Calculated properties

wurtzite AlN (space group P63mc), Hf-vacancy pair (HfAl–VN), charge +1, spin 1/2, about Cs symmetry, nucleus: Al with 3 N at 1.88 to 1.91 Å, 3.01 Å from the atom with the most spin, mean of 2 alike by PBEsol on HSE06 geometries → ²⁷Al quadrupolar coupling constant 7.38 MHz, net spin within the atom's Voronoi cell 0.143 electrons